We ran DFT-r2SCAN on an oxygen monovacancy (V_O) in rutile GeO2 [P42/mnm] (net spin moment: 0 μB for charge +2, 1 μB for charge +1) (remark: one charge is never the lowest (negative U); from an extrapolated curve; such values missed their lab check) and found that its E_rel (q = +1, from the q = +2 geometry) is 1.12 eV and its Huang–Rhys factor for lattice relaxation after the charge-state change +2 → +1, evaluated in charge state +1 is 24.

When an oxygen monovacancy next to silicon on the hafnium site (V_O–Si_Hf) in HfO4Zr [Pc] (at an O site coordinated by 2 Hf and 1 Zr (mean distance 2.11 Å), magnetic moment 0 μB in charge state 0 and 1 μB in charge state -1, metastable configuration in charge state 0) is calculated with DFT-HSE06 (remark: such values missed their lab check), the E_rel (q = 0, from the q = -1 geometry) is 1.06 eV and the E_rel (q = -1, from the q = 0 geometry) is 1.02 eV.

When a nitrogen monovacancy next to iron on the gallium site (V_N–Fe_Ga) in alpha-GaN (net spin moment: 4 μB for charge 0, 3 μB for charge -1) is calculated with DFT-HSE06 (remark: such values missed their lab check), the E_rel (q = 0, from the q = -1 geometry) is 0.85 eV, the Huang–Rhys factor for lattice relaxation after the charge-state change -1 → 0, evaluated in charge state 0 is 36, the effective harmonic phonon energy of the q = 0 potential energy curve in the 0/-1 configuration coordinate diagram is 20 meV, the E_rel (q = -1, from the q = 0 geometry) is 0.89 eV, the Huang–Rhys factor for lattice relaxation after the charge-state change 0 → -1, evaluated in charge state -1 is 29 and the effective harmonic phonon energy of the q = -1 potential energy curve in the 0/-1 configuration coordinate diagram is 27 meV.

When vanadium on the silicon site next to chlorine on the carbon site in 4H-CSi (on the quasi-cubic site of C and the quasi-cubic site of Si, net spin 2 μB at charge +2 and 3 μB at charge +1) is calculated with DFT-r2SCAN (remark: the spin is unsure; such values missed their lab check), the E_rel (q = +2, from the q = +1 geometry) is 0.63 eV, the Huang–Rhys factor for lattice relaxation after the charge-state change +1 → +2, evaluated in charge state +2 is 12, the effective harmonic phonon energy of the q = +2 potential energy curve in the +2/+1 configuration coordinate diagram is 48 meV, the E_rel (q = +1, from the q = +2 geometry) is 0.29 eV, the Huang–Rhys factor for lattice relaxation after the charge-state change +2 → +1, evaluated in charge state +1 is 5.9 and the effective harmonic phonon energy of the q = +1 potential energy curve in the +2/+1 configuration coordinate diagram is 39 meV.

We ran DD-r2SCAN on a silicon monovacancy next to zirconium on the silicon site (V_Si–Zr_Si) in alpha-quartz O2Si (net spin moment: 1 μB for charge +1, 0 μB for charge 0) (remark: such values missed their lab check) and found that its E_rel (q = +1, from the q = 0 geometry) is 1.93 eV, its Huang–Rhys factor for lattice relaxation after the charge-state change 0 → +1, evaluated in charge state +1 is 73, its effective harmonic phonon energy of the q = +1 potential energy curve in the +1/0 configuration coordinate diagram is 23 meV, its E_rel (q = 0, from the q = +1 geometry) is 2.13 eV, its Huang–Rhys factor for lattice relaxation after the charge-state change +1 → 0, evaluated in charge state 0 is 57 and its effective harmonic phonon energy of the q = 0 potential energy curve in the +1/0 configuration coordinate diagram is 33 meV.

When gold on the zinc site (Au_Zn) in zinc blende SZn [F-43m] (net spin moment: 2 μB for charge +1, 1 μB for charge 0) is calculated with DFT-HSE06 (remark: such values missed their lab check), the E_rel (q = +1, from the q = 0 geometry) is 0.21 eV, the Huang–Rhys factor for lattice relaxation after the charge-state change 0 → +1, evaluated in charge state +1 is 9.3, the effective harmonic phonon energy of the q = +1 potential energy curve in the +1/0 configuration coordinate diagram is 17 meV, the E_rel (q = 0, from the q = +1 geometry) is 0.24 eV, the Huang–Rhys factor for lattice relaxation after the charge-state change +1 → 0, evaluated in charge state 0 is 10 and the effective harmonic phonon energy of the q = 0 potential energy curve in the +1/0 configuration coordinate diagram is 19 meV.

When Sc on Hf's site next to a vacancy of O in monoclinic HfO2 [P21/c] (on the O site with 3 Hf neighbours at a mean 2.08 Å, net spin 0 μB at charge +1 and 1 μB at charge 0, in a metastable form at charge 0) is calculated with DD-r2SCAN (remark: such values missed their lab check), the E_rel (q = +1, from the q = 0 geometry) is 1.33 eV, the Huang–Rhys factor for lattice relaxation after the charge-state change 0 → +1, evaluated in charge state +1 is 40, the effective harmonic phonon energy of the q = +1 potential energy curve in the +1/0 configuration coordinate diagram is 28 meV, the E_rel (q = 0, from the q = +1 geometry) is 1.31 eV, the Huang–Rhys factor for lattice relaxation after the charge-state change +1 → 0, evaluated in charge state 0 is 38 and the effective harmonic phonon energy of the q = 0 potential energy curve in the +1/0 configuration coordinate diagram is 29 meV.

When scandium on the tin site (Sc_Sn) in rutile O2Sn [P42/mnm] (net spin moment: 2 μB for charge +1, 1 μB for charge 0) is calculated with DFT-r2SCAN (remark: a lower electronic state was found; one charge would lose its carrier to a band; depends on the cell's size; such values missed their lab check), the E_rel (q = +1, from the q = 0 geometry) is 0.31 eV, the Huang–Rhys factor for lattice relaxation after the charge-state change 0 → +1, evaluated in charge state +1 is 4.6, the effective harmonic phonon energy of the q = +1 potential energy curve in the +1/0 configuration coordinate diagram is 28 meV, the E_rel (q = 0, from the q = +1 geometry) is 0.31 eV, the Huang–Rhys factor for lattice relaxation after the charge-state change +1 → 0, evaluated in charge state 0 is 4.6 and the effective harmonic phonon energy of the q = 0 potential energy curve in the +1/0 configuration coordinate diagram is 28 meV.

When an aluminum monovacancy next to silicon on the aluminum site (V_Al–Si_Al) in w-AlN (net spin moment: 2 μB for charge +2, 3 μB for charge +1, metastable defect configuration for charge +2) is calculated with DFT-HSE06 (remark: may be a broken-symmetry spin state; the spin is unsure; the pair isn't bound at some charges; such values missed their lab check), the E_rel (q = +2, from the q = +1 geometry) is 0.75 eV, the Huang–Rhys factor for lattice relaxation after the charge-state change +1 → +2, evaluated in charge state +2 is 12, the effective harmonic phonon energy of the q = +2 potential energy curve in the +2/+1 configuration coordinate diagram is 56 meV, the E_rel (q = +1, from the q = +2 geometry) is 0.64 eV, the Huang–Rhys factor for lattice relaxation after the charge-state change +2 → +1, evaluated in charge state +1 is 9.7 and the effective harmonic phonon energy of the q = +1 potential energy curve in the +2/+1 configuration coordinate diagram is 55 meV.

We ran DFT-HSE06 on tellurium at a substitutional site next to carbon at a substitutional site (Te_Si–C_Si) in diamond cubic Si (net spin moment: 1 μB for charge +1, 0 μB for charge 0) (remark: such values missed their lab check) and found that its E_rel (q = +1, from the q = 0 geometry) is 0.12 eV, its Huang–Rhys factor for lattice relaxation after the charge-state change 0 → +1, evaluated in charge state +1 is 3.4, its effective harmonic phonon energy of the q = +1 potential energy curve in the +1/0 configuration coordinate diagram is 34 meV, its E_rel (q = 0, from the q = +1 geometry) is 0.12 eV, its Huang–Rhys factor for lattice relaxation after the charge-state change +1 → 0, evaluated in charge state 0 is 3.3 and its effective harmonic phonon energy of the q = 0 potential energy curve in the +1/0 configuration coordinate diagram is 36 meV.

We ran DD-r2SCAN on Pt on Al's site in α-Al2O3 [R-3c] (net spin 0 μB at charge +1 and 1 μB at charge 0) (remark: such values missed their lab check) and found that its E_rel (q = +1, from the q = 0 geometry) is 1.71 eV, its Huang–Rhys factor for lattice relaxation after the charge-state change 0 → +1, evaluated in charge state +1 is 23, its effective harmonic phonon energy of the q = +1 potential energy curve in the +1/0 configuration coordinate diagram is 67 meV, its E_rel (q = 0, from the q = +1 geometry) is 1.79 eV, its Huang–Rhys factor for lattice relaxation after the charge-state change +1 → 0, evaluated in charge state 0 is 27 and its effective harmonic phonon energy of the q = 0 potential energy curve in the +1/0 configuration coordinate diagram is 61 meV.

We ran DD-RSH-CAM on strontium at a substitutional site (Sr_Ge) in alpha-Ge (remark: an unsure finite-size correction; not converged with the cell's size; a charge may not be stable; unreliable, as a larger cell changes the relaxation energy greatly; this method missed its lab check on levels) and found that its Franck–Condon relaxation energy on electron trapping by the -1 charge state is 0.27 eV.

We ran DFT-HSE06 on nitrogen on the oxygen site (N_O) in rhombohedral AlLaO3 (net spin moment: 2 μB for charge +1, 1 μB for charge 0) (remark: one charge is never the lowest (negative U); the spin is unsure; such values missed their lab check) and found that its E_rel (q = +1, from the q = 0 geometry) is 0.96 eV, its Huang–Rhys factor for lattice relaxation after the charge-state change 0 → +1, evaluated in charge state +1 is 26, its effective harmonic phonon energy of the q = +1 potential energy curve in the +1/0 configuration coordinate diagram is 29 meV, its E_rel (q = 0, from the q = +1 geometry) is 1.08 eV, its Huang–Rhys factor for lattice relaxation after the charge-state change +1 → 0, evaluated in charge state 0 is 29 and its effective harmonic phonon energy of the q = 0 potential energy curve in the +1/0 configuration coordinate diagram is 31 meV.

When Hf on Y's site in cubic Y2O3 [Ia-3] (on the Y site with 6 O neighbours at a mean 2.28 Å, net spin 1 μB at charge 0 and 0 μB at charge -1, in a metastable form at charge 0) is calculated with DD-r2SCAN (remark: a lower electronic state was found; such values missed their lab check), the E_rel (q = 0, from the q = -1 geometry) is 1.30 eV, the Huang–Rhys factor for lattice relaxation after the charge-state change -1 → 0, evaluated in charge state 0 is 44, the effective harmonic phonon energy of the q = 0 potential energy curve in the 0/-1 configuration coordinate diagram is 25 meV, the E_rel (q = -1, from the q = 0 geometry) is 1.03 eV, the Huang–Rhys factor for lattice relaxation after the charge-state change 0 → -1, evaluated in charge state -1 is 42 and the effective harmonic phonon energy of the q = -1 potential energy curve in the 0/-1 configuration coordinate diagram is 19 meV.

We ran DD-r2SCAN on Ti on In's site next to a vacancy of In in bixbyite In2O3 [Ia-3] (on the In site with 6 O neighbours at a mean 2.18 Å and the In site with 6 O neighbours at a mean 2.19 Å, net spin 1 μB at charge +1 and 0 μB at charge 0) (remark: one charge is never the lowest (negative U); such values missed their lab check) and found that its E_rel (q = +1, from the q = 0 geometry) is 1.50 eV, its Huang–Rhys factor for lattice relaxation after the charge-state change 0 → +1, evaluated in charge state +1 is 43, its effective harmonic phonon energy of the q = +1 potential energy curve in the +1/0 configuration coordinate diagram is 32 meV, its E_rel (q = 0, from the q = +1 geometry) is 1.53 eV, its Huang–Rhys factor for lattice relaxation after the charge-state change +1 → 0, evaluated in charge state 0 is 46 and its effective harmonic phonon energy of the q = 0 potential energy curve in the +1/0 configuration coordinate diagram is 31 meV.

We ran DFT-r2SCAN on cobalt on the titanium site (Co_Ti) in anatase O2Ti (net spin moment: 1 μB for charge 0, 2 μB for charge -1, metastable defect configuration for charge -1) (remark: the same atoms are lower as another defect; a lower electronic state was found; such values missed their lab check) and found that its E_rel (q = 0, from the q = -1 geometry) is 0.80 eV, its Huang–Rhys factor for lattice relaxation after the charge-state change -1 → 0, evaluated in charge state 0 is 13, its effective harmonic phonon energy of the q = 0 potential energy curve in the 0/-1 configuration coordinate diagram is 52 meV, its E_rel (q = -1, from the q = 0 geometry) is 0.81 eV, its Huang–Rhys factor for lattice relaxation after the charge-state change 0 → -1, evaluated in charge state -1 is 14 and its effective harmonic phonon energy of the q = -1 potential energy curve in the 0/-1 configuration coordinate diagram is 50 meV.

When cobalt at a substitutional site (Co_C) in diamond (C) (net spin moment: 1 μB for charge 0, 2 μB for charge -1) is calculated with DD-r2SCAN (remark: such values missed their lab check), the E_rel (q = 0, from the q = -1 geometry) is 0.23 eV, the Huang–Rhys factor for lattice relaxation after the charge-state change -1 → 0, evaluated in charge state 0 is 4.4, the effective harmonic phonon energy of the q = 0 potential energy curve in the 0/-1 configuration coordinate diagram is 53 meV, the E_rel (q = -1, from the q = 0 geometry) is 0.24 eV, the Huang–Rhys factor for lattice relaxation after the charge-state change 0 → -1, evaluated in charge state -1 is 4.5 and the effective harmonic phonon energy of the q = -1 potential energy curve in the 0/-1 configuration coordinate diagram is 54 meV.

We ran DFT-HSE06 on carbon on the silicon site next to carbon on the silicon site (C_Si–C_Si) in β-N4Si3 [P63/m] (net spin moment: 1 μB for charge +1, 0 μB for charge 0, metastable defect configuration for charge 0) (remark: the pair isn't bound at some charges; such values missed their lab check) and found that its E_rel (q = +1, from the q = 0 geometry) is 0.96 eV, its Huang–Rhys factor for lattice relaxation after the charge-state change 0 → +1, evaluated in charge state +1 is 11, its effective harmonic phonon energy of the q = +1 potential energy curve in the +1/0 configuration coordinate diagram is 79 meV, its E_rel (q = 0, from the q = +1 geometry) is 1.02 eV, its Huang–Rhys factor for lattice relaxation after the charge-state change +1 → 0, evaluated in charge state 0 is 11 and its effective harmonic phonon energy of the q = 0 potential energy curve in the +1/0 configuration coordinate diagram is 87 meV.

When Ag on Zn's site next to a vacancy of O in wurtzite ZnO [P63mc] (net spin 0 μB at charge +1 and 1 μB at charge 0) is calculated with DFT-HSE06 (remark: one charge is never the lowest (negative U); from an extrapolated curve; such values missed their lab check), the E_rel (q = 0, from the q = +1 geometry) is 1.12 eV and the Huang–Rhys factor for lattice relaxation after the charge-state change +1 → 0, evaluated in charge state 0 is 55.

We ran DFT-r2SCAN on iron on the magnesium site (Fe_Mg) in MgO [Fm-3m] (net spin moment: 4 μB for charge 0, 3 μB for charge -1) (remark: such values missed their lab check) and found that its E_rel (q = 0, from the q = -1 geometry) is 1.21 eV, its Huang–Rhys factor for lattice relaxation after the charge-state change -1 → 0, evaluated in charge state 0 is 16, its effective harmonic phonon energy of the q = 0 potential energy curve in the 0/-1 configuration coordinate diagram is 70 meV, its effective harmonic phonon energy of the q = -1 potential energy curve in the 0/-1 configuration coordinate diagram is 68 meV and its emission FWHM at 0 K for hole capture in charge state -1 is 0.70 eV.

When an indium monovacancy next to aluminum on the zinc site (V_In–Al_Zn) in GaInO4Zn [P2/m] (ordered cation arrangement, at the In site with 6 O nearest neighbours, mean distance 2.19 Å, net magnetization 2 μB in charge state 0 and 1 μB in charge state -1) is calculated with DD-r2SCAN (remark: one charge is never the lowest (negative U); the same atoms are lower as another defect; the spin is unsure; such values missed their lab check), the E_rel (q = 0, from the q = -1 geometry) is 1.31 eV, the Huang–Rhys factor for lattice relaxation after the charge-state change -1 → 0, evaluated in charge state 0 is 44, the effective harmonic phonon energy of the q = 0 potential energy curve in the 0/-1 configuration coordinate diagram is 26 meV, the E_rel (q = -1, from the q = 0 geometry) is 1.46 eV, the Huang–Rhys factor for lattice relaxation after the charge-state change 0 → -1, evaluated in charge state -1 is 43 and the effective harmonic phonon energy of the q = -1 potential energy curve in the 0/-1 configuration coordinate diagram is 31 meV.

When a silicon monovacancy next to boron on the silicon site (V_Si–B_Si) in zinc blende GeSi (ordered alloy, total magnetic moment 1 μB for q = 0 and 2 μB for q = -1) is calculated with HISS (remark: the spin is unsure; such values missed their lab check), the E_rel (q = 0, from the q = -1 geometry) is 0.12 eV, the Huang–Rhys factor for lattice relaxation after the charge-state change -1 → 0, evaluated in charge state 0 is 8.3, the effective harmonic phonon energy of the q = 0 potential energy curve in the 0/-1 configuration coordinate diagram is 15 meV, the E_rel (q = -1, from the q = 0 geometry) is 0.12 eV, the Huang–Rhys factor for lattice relaxation after the charge-state change 0 → -1, evaluated in charge state -1 is 8.3 and the effective harmonic phonon energy of the q = -1 potential energy curve in the 0/-1 configuration coordinate diagram is 15 meV.

When an oxygen monovacancy next to carbon on the oxygen site (V_O–C_O) in monoclinic Ga2O3 (on O bonded to 4 Ga at 2.01 Å on average and O bonded to 3 Ga at 1.87 Å on average, magnetization 0 μB per cell at charge +2 and 1 μB per cell at charge +1, not the lowest-energy form at charge +1) is calculated with DFT-r2SCAN (remark: one charge is never the lowest (negative U); such values missed their lab check), the E_rel (q = +2, from the q = +1 geometry) is 2.06 eV.

We ran DFT-HSE06 on vanadium on the lanthanum site in A-type La2O3 (net spin moment: 1 μB for charge +1, 2 μB for charge 0) (remark: such values missed their lab check) and found that its E_rel (q = +1, from the q = 0 geometry) is 1.42 eV, its Huang–Rhys factor for lattice relaxation after the charge-state change 0 → +1, evaluated in charge state +1 is 33, its effective harmonic phonon energy of the q = +1 potential energy curve in the +1/0 configuration coordinate diagram is 40 meV, its E_rel (q = 0, from the q = +1 geometry) is 1.42 eV, its Huang–Rhys factor for lattice relaxation after the charge-state change +1 → 0, evaluated in charge state 0 is 35 and its effective harmonic phonon energy of the q = 0 potential energy curve in the +1/0 configuration coordinate diagram is 36 meV.

We ran DFT-HSE06 on oxygen on the nitrogen site (O_N) in sinoite (N2OSi2) (net spin moment: 0 μB for charge -1, 1 μB for charge -2, metastable defect configuration for charge -2) (remark: one charge is never the lowest (negative U); one charge would lose its carrier to a band; such values missed their lab check) and found that its E_rel (q = -1, from the q = -2 geometry) is 1.89 eV, its Huang–Rhys factor for lattice relaxation after the charge-state change -2 → -1, evaluated in charge state -1 is 51, its effective harmonic phonon energy of the q = -1 potential energy curve in the -1/-2 configuration coordinate diagram is 33 meV, its effective harmonic phonon energy of the q = -2 potential energy curve in the -1/-2 configuration coordinate diagram is 29 meV and its emission FWHM at 0 K for hole capture in charge state -2 is 0.64 eV.

When zinc on the hafnium site (Zn_Hf) in hafnon (HfO4Si) (net spin moment: 0 μB for charge 0, 1 μB for charge -1, metastable defect configuration for charge -1) is calculated with DD-r2SCAN (remark: a lower electronic state was found; one charge is never the lowest (negative U); such values missed their lab check), the E_rel (q = 0, from the q = -1 geometry) is 2.76 eV and the E_rel (q = -1, from the q = 0 geometry) is 5.15 eV.

When chromium on the boron site (Cr_B) in cubic AsB (net spin moment: 2 μB for charge +1, 3 μB for charge 0) is calculated with HISS (remark: may be a broken-symmetry spin state; such values missed their lab check), the E_rel (q = +1, from the q = 0 geometry) is 0.20 eV, the Huang–Rhys factor for lattice relaxation after the charge-state change 0 → +1, evaluated in charge state +1 is 12, the effective harmonic phonon energy of the q = +1 potential energy curve in the +1/0 configuration coordinate diagram is 16 meV, the E_rel (q = 0, from the q = +1 geometry) is 0.20 eV, the Huang–Rhys factor for lattice relaxation after the charge-state change +1 → 0, evaluated in charge state 0 is 12 and the effective harmonic phonon energy of the q = 0 potential energy curve in the +1/0 configuration coordinate diagram is 16 meV.